First-principles data

Q: What does r²SCAN give for the (100) surface of Y2Pt2Sn in P4/mbm (3.8 Å film) (remark: doubtful)?
A: The WF is 3.34 eV.

Task: estimate the GGA-PBEsol result for Pb substituting for Bi in Ga3Bi in P63/mmc (1 in 6) (remark: doubtful).
Answer: substitution energy 0.07 eV

Task: estimate the MACE-MPA-0 (machine-learned potential) result for TiRu4Si2Ge in Pmmm.
Answer: volume 13.3 A^3/atom

Task: estimate the GGA-PBEsol result for a neutral oxygen vacancy (V(O)) (next to 1 Ta) in FeTa2O6 (iron(II) tantalate) in C2/m, No. 12 (36-atom cell, μ_i = μ_i(pure element)).
Answer: defect formation enthalpy ΔH_f 5.67 eV

Q: What does PET-OMAD-S+D3(BJ) (machine-learned potential) give for CdHg2Se3 in Cmc21, No. 36?
A: The E_form is -0.24 eV atom⁻¹.

Task: estimate the r²SCAN result for a bismuth dopant on a calcium site (Bi(Ca)) in CaMgO8Sc4 in R3m, No. 160 (substituted fraction x = 1/4).
Answer: substitution energy 7.59 eV

Q: What does r2SCAN+rVV10 give for Pt2NiAl3 in P-4m2?
A: The mean density of states in a window of roughly ±0.4 eV centred on E_F is 0.473 states/eV per atom.

Task: estimate the GGA-PBEsol result for a cadmium dopant on a copper site (Cd(Cu)) in Ba2CuZn in P63/mmc, No. 194 (substituted fraction x = 1/8) (remark: doubtful).
Answer: substitution energy -0.12 eV

Task: estimate the HSE result for a neutral iron vacancy (V(Fe)) in Fe2O5Zr in Cmcm, No. 63 (48-atom cell, μ_i = μ_i(pure element)) (remark: doubtful: it includes the strain energy of another functional's geometry).
Answer: defect formation enthalpy ΔH_f 7.97 eV

Q: What does r²SCAN give for CaCoO5Te in C2/c, No. 15?
A: The E_form is -1.76 eV atom⁻¹.

Q: What does GGA-PBEsol give for the (10-10) surface of CoGeNi in P-62m, No. 189 (11.4 Å thick layer) (remark: doubtful)?
A: The calculated band-gap energy is 0.00 eV.

Q: What does HSE give for the (110) surface of MgHN in Ama2 (8.8 Å film)?
A: The calculated band-gap energy is 3.29 eV.